C7H10N2O6 [C2/c, no. 15]
functional: r²SCAN+rVV10
formation energy: -0.63 eV/atom